First-principles data

In-doped Si3Ge (P-4m2, 1.5×10²¹ cm⁻³, 4.17% of Si sites substituted), ordered alloy, periodic array of neutral dopants, site beside 2 Si and 2 Ge, at the undoped r2SCAN lattice, site symmetry mm2, no spin-orbit coupling | TASK on r2SCAN geometries (remark: not checked against measurements; another form is close in energy, and other methods may prefer it) | doping-induced shift of the lowest VBM-derived level 0.275 eV | spectral weight of the lowest VBM-derived level 43 % | dopant-induced energy shift of the second-lowest-lying state split from the valence-band edge 0.333 eV | spectral weight w of the second-lowest-lying state split from the VB edge 42 %
first saddle point on the reaction path for Si–O bond rupture by HF in water-solvated SiF3-OSi(OH)2F (cluster model for SiO2), 3 further explicit waters, etchant at 1 mol/L, associative path; at this point: Si-F forms and H transfer | ωB97M-V/SMD//B3LYP-D4 | Wiberg bond order between the central Si and the leaving O 0.75 | IAO partial charge of the central Si 2.11 e | partial charge on the leaving oxygen from intrinsic atomic orbital analysis -1.02 e | WBI(Si–F, forming) 0.17
ZrF4 (β polymorph), (100) surface, reaction ZrI2* + 2 F* → Zr vacancy + ZrF2I2(g) at a top Zr atom (originally bonded to 6 F), in-plane supercell area: 1.54 nm2 | ωB97M-V//r2SCAN+rVV10 (remark: not checked against measurements) | desorption energy of the volatile etch product 3.40 eV
tetragonal (P42/nmc) Hf0.5Zr0.5O2 with Ge on 3.12% of the cation sites and uncompensated vacancies on 1.56% of the O sites, stress-free, one quasi-random Zr16Hf15GeO63 cell | DFT (r2SCAN) (remark: the same calculation in r2SCAN+rVV10 missed its lab check; the tetragonal cell is distorted, and is tetragonal only on average) | ΔE relative to the polar Pca2_1 phase 28.3 meV per formula unit
amorphous InGaZnO_x (In/Ga/Zn molar ratio 1/1/4), O atom (neighbours Ga at 1.85 Å (which has 4 O), Zn at 1.90 Å (4 O), Zn at 1.97 Å (4 O)), pristine structure from quench run 2, 1 eV line broadening, absolute energy scale set by the measured peak of ZnO | r2SCAN with half a core hole (remark: not checked against measurements; a learned potential made the glass) | cross section at the 1st of 2 maxima in the O K-edge NEXAFS spectrum 1.45 Mb | peak absorption cross section at the oxygen K edge (2nd peak out of 2) 0.59 Mb
hydroxylated wurtzite ZnO(0001), with 5.6 bridging OH per nm², Zr atom (in Cl3Zr; bonded to 3 Cl, and to 2 O of the surface) of the adsorbed product of the step O-H* + ZrCl4 → O-ZrCl3* + HCl, coverage 0.92 per nm² | r2SCAN on r2SCAN+rVV10 geometries (remark: the slab has an unscreened polarization field; the product may have lower forms; less sure, as electrons probably drifted into a level that the hole pulls down) | final-state Bader charge of Zr, including the core-hole charge 2.44 e | change in adsorbate Bader electron population from the ground state to the core-hole state (overestimates electron transfer) 0.56
Mo segregated to the Σ11 (113)[1-10] symmetric tilt GB in face-centred cubic Cu, substitutional solute on the Cu site, 3.14 atoms nm⁻² | r2SCAN + Landauer transport (remark: this method missed its lab check on pure metals' clean boundaries; what a magnetic solute adds depends strongly on the functional; the functionals differ on the solute's moment; may not be converged) | spin-resolved specific resistance (spin up) 1.80 fΩ m² | spin-down RA product 1.67 fΩ m²
scandium trialuminide (Pm-3m, no. 221), free-standing [110] nanowire (d = 1.55 nm), 64 atoms per unit cell, composition Al48Sc16, T = 300 K, transport along the wire axis | RPBE on rescaled r2SCAN geometries (remark: not checked against measurements) | conductance in the ballistic limit (Fermi energy shifted by -0.2 eV) 9.72 G₀ | conductance in the ballistic limit (Fermi energy shifted by -0.1 eV) 7.34 G₀ | conductance in the ballistic limit (Fermi energy shifted by +0.1 eV) 8.58 G₀ | conductance in the ballistic limit (Fermi energy shifted by +0.2 eV) 7.04 G₀
gas-phase dissociation ScH(vinyl)2 → ScH(vinyl) + C2H3 | r2SCAN-D4//ωB97X-D3(BJ) (remark: not checked against measurements) | dissociation energy at 0 K 3.44 eV
clean Mo(110), reaction Mo(cht)(CO)3 → Mo(cht)(CO)2* + CO* (Mo(cht)(CO)3 = tricarbonyl(cycloheptatriene)molybdenum) at a full inhibitor layer of acetylacetone (enol) (bound by Hacac → C5H7O2* + ½ H2; 3.3 per nm²), 1.54 nm² supercell, gas pressure 10 Pa | transition-state theory on r2SCAN+rVV10 (remark: not checked against measurements; from a constrained structure, not a true saddle; with estimated vibrations) | log10 A (s⁻¹), reaction from the adsorbed state, 250 °C 9.7 | base-10 logarithm of the unimolecular rate constant from the adsorbed state in s⁻¹ at 250 °C -25.4
H-capped Si(111) (every first-layer Si bearing a single H), ordered monolayer of the alkyne C10H18 (Si-H* + R-C≡CH → Si-CH=CHR*, R = octyl) | rev-vdW-DF2 (remark: this kind of calculation missed its lab check) | most favourable monolayer density in terms of energy per molecule (of 3.13, 3.91 and 5.21) 3.91 molecules/nm²
(CO)_Se in free-standing monolayer 2H-MoSe2 | r2SCAN+rVV10+SOC (remark: such values missed their lab check) | (+1/0) charge transition level above the VBM -0.28 eV | (+1/0) charge transition level below the CBM 1.74 eV | vacuum-referenced (+1/0) charge transition level -5.76 eV | (0/−1) charge transition level above the VBM 0.91 eV | (0/−1) charge transition level below the CBM 0.55 eV | vacuum-referenced (0/-1) charge transition level -4.57 eV
interface model of monoclinic HfO2(001) on a-SiO2, O atom (bonded to 2 Hf at 2.05 to 2.09 Å and 1 La at 2.25 Å; bonded to the added La; 2.0 Å into the monoclinic HfO2 from the interface) at an O vacancy with 2 La in place of 2 Hf beside it (charge 0; 0.9 Å into the monoclinic HfO2 from the interface) in a stack | r2SCAN ΔSCF on HSE06 geometries (remark: atoms' shifts narrowly missed their lab check; one small model of the interface; includes a wider rearrangement of the stack) | EB(O 1s) − mean EB(O 1s, interior of defect-free monoclinic HfO2) -0.42 eV
Tl-substituted InGaZnO4 (R3m, 25% of the Ga sublattice, 3.1×10²¹ cm⁻³), non-SOC calculation, crystal with distinct Ga and Zn layers, ordered array of charge-neutral dopants, undoped lattice constants from r2SCAN | HSE06 on r2SCAN geometries (remark: not checked against measurements) | shift of the valence band maximum on doping, referenced to the host atomic cores 0.026 eV | spectral weight PKm(k) of the valence band edge state 93 % | Tl contribution to the valence band maximum 0.3 % | doping-induced conduction band edge shift (aligned at the host cores) -0.341 eV | spectral weight retained by the conduction band edge 96 % | Tl character at the bottom of the conduction band 14 %
amorphous-phase ZrO2, one He atom, transition state with closest guest–host pair He···O at 1.98 Å, in one cell's bottleneck, bounded by a ring of 3 Zr plus 3 O and centred 1.29 Å from the nearest atom of the glass without the guest | r2SCAN+rVV10 (remark: a learned potential made the glass; bonds of the glass change) | Bader charge on He -0.05 e | maximum displacement magnitude among the glass matrix atoms 0.84 angstrom | strain energy stored in the glass 0.84 eV
a-Si3N4 with 4.3 NH2/nm² and 4.3 NH/nm², reaction [C2H3O2]* + Mo(CO)6 → [C2H3O2]Mo(CO)5* + CO at a full inhibitor layer of acetic acid (bound by AcOH + NH2* → C2H3O2* + NH3; 4.3 per nm²), less one molecule per cell,, 1.16 nm² supercell, gas pressure 10 Pa | transition-state theory on HSE06-D3(BJ)//r2SCAN+rVV10 (remark: not checked against measurements; its edge-sharing tetrahedra may be unusually reactive; one patch of a glass that a learned potential made; the slab has a lower form; with estimated vibrations) | log10 of the net rate per site in s⁻¹ at 150 °C, ignoring competing reactions -8.0 | log10 of the net rate per site in s⁻¹ at 250 °C, ignoring competing reactions -6.4 | log10 of the net rate per site in s⁻¹ at 350 °C, ignoring competing reactions -5.3
α-quartz silicon dioxide (P3221, no. 154), magnesium–hydrogen complex (Mg_Si–H_i), overall spin moment 1 μB when the defect charge is -2, 0 μB when it is -3 | HISS (remark: one charge is never the lowest (negative U); the pair isn't bound at some charges; an unsure charge correction) | ΔQ in the one-dimensional configuration coordinate diagram (-2/-3) 7.41 amu^½ Å | largest atomic displacement between the -2 and -3 charge states 1.45 angstrom
amorphous InGaZnO4 (cooled at 3 K/ps), Ga atom (with a share of the trapped electrons; neighbours O at 1.88, 1.88 and 1.97 Å; nearest metal Zn at 2.51 Å; 1.41 Å from the defect) at an O vacancy (charge 0; the missing O was bonded to 2 Ga and 1 Zn; nearest metals Ga at 1.4 Å, Zn at 1.4 Å, Ga at 2.1 Å, Zn at 3.5 Å and Zn at 3.6 Å) | LAK on r2SCAN geometries (remark: such values missed their lab check; a learned potential made the glass) | ⁷¹Ga quadrupole coupling constant (C_Q) -24.1 MHz | asymmetry ηQ of the quadrupole coupling tensor 0.80
Co at the Mo/SiO2 coincidence phase boundary, (110) plane of Mo against the O-terminated (0001) plane of α-quartz SiO2, most open Mo site substituted (one solute per 1.19 nm²), 17:6 commensurate cells, misorientation 4.7°, SiO2 strains -0.9% and -4.3% | DFT (r2SCAN) (remark: not checked against measurements; an idealized interface, with no sites tried inside the SiO2; the partner has distorted) | E_seg relative to a substitutional site in bulk Mo (negative if bound) 0.13 eV
Ir(hfac)(CO)2 adsorbed on Ir(211), hfac: hexafluoroacetylacetonate | r2SCAN+rVV10//rev-vdW-DF2 (remark: the same calculation in rev-vdW-DF2 missed its lab check; some starts fell apart, so it may be short-lived) | chemisorption or physisorption energy (negative if bound) -5.01 eV | ΔE_form, energy zero set by solid Ir and CH4, H2O, HF and H2 gases 10.51 eV
gas-phase DEA reaction TaF2Cl2 + e⁻ → TaFCl2 + F⁻ | ωB97M-V//ωB97X-D3(BJ) (remark: not checked against measurements; a ground state's spin is unsure; spin-contaminated) | 0 K thermochemical threshold energy 2.44 eV
O-vacancy defect near the interface of an amorphous HfO2 film on amorphous In2O3, layer: amorphous In2O3, distance from interface 2: 0.5 Å, bonded atoms: 1 Hf + 2 In, Fermi level: VBM of a-In2O3, reference: O2 molecules | hybrid DFT (HSE06) (remark: one site in one model; a nearby site is lower; a lower state of another sort isn't counted; not converged with the cell's size; a lower structure may be missing; not checked against measurements) | E^f (q = +2) -2.07 eV
Si–O bond cleavage in Si(OSiH3)2(OH)-OSiH3 (a cluster model of SiO2) by F⁻ in aqueous solution, with 3 extra explicit water molecules and 1 M etchant, via an associative route | ωB97M-V/C-PCM//B3LYP-D4 (remark: this method missed its lab check; the change with temperature is unreliable) | log₁₀(k_TST/s⁻¹) per bond (80 °C, [etchant] = 1 M) 1.1
O_i in a-In-Ga-Zn-O (In:Ga:Zn = 1:3:6), at a site where it rests at charge 0 as a peroxide ion, with O bonded to Ga at 1.93 Å, Ga at 1.95 Å, and O bonded to Zn at 1.97 Å, Zn at 2.05 Å, Fermi level at the conduction band minimum, against ½O2 | HSE06 (relaxed in HSE06) (remark: a learned potential made the glass; not checked against measurements, and a related check on crystals missed; one site in one model) | defect formation energy E^f[X^q] for q = 0 0.94 eV | defect formation energy E^f[X^q] for q = -2 -1.50 eV